DFT results

Crystal  Symmetry  Functional  Constant-volume specific heat (Cv, 298 K) [kJ/(kg K)]
ilmenite-type MgGeO3  R-3  r2SCAN  0.603
triclinic P2S6V  P1  r2SCAN+rVV10  0.618
trigonal BaGeO8V2  P-3  r2SCAN  0.494
SrAl4O7  C2/c  r2SCAN  0.651
monoclinic SeTe2Zn3  Cc  r2SCAN+rVV10  0.270
orthorhombic ordered Mg0.5Cd0.5Te  Pmn2_1  r2SCAN+rVV10  0.244
tetragonal GeO4Ti  I-4m2  r2SCAN  0.572
hexagonal BCa3O3P  P6_3/mmc  r2SCAN  0.718
orthorhombic Cd2SSe2Zn  Cmc2_1  r2SCAN+rVV10  0.294
cubic AgBaSbSr  F-43m  r2SCAN+rVV10  0.217
monoclinic In2LaSe4Y  P2/m  r2SCAN+rVV10  0.252
orthorhombic MgNiO4Sn  Imma  r2SCAN+U  0.496
Cs2CO3  P21/c  r2SCAN  0.336
trigonal MgN2Zn2  P-3m1  r2SCAN  0.558
trigonal AgS2Sc  P-3m1  r2SCAN  0.426
tetragonal AsB2P  P-4m2  r2SCAN  0.494
tetragonal ordered SrSe0.8S0.2  I4/mmm  r2SCAN+rVV10  0.307
monoclinic O13S4Sr  C2/c  r2SCAN  0.675
monoclinic BaO13S4  C2/c  r2SCAN  0.608
orthorhombic C2H5Li2NO6S  Pna2_1  r2SCAN+rVV10  1.09
monoclinic AlBaBiO4  P2_1/m  r2SCAN  0.312
SnSbBS4  P21  r2SCAN+rVV10  0.390
triclinic F5O7V4  P1  r2SCAN+U  0.725
tetragonal Ba5O21Y8Zn4  I4/m  r2SCAN  0.400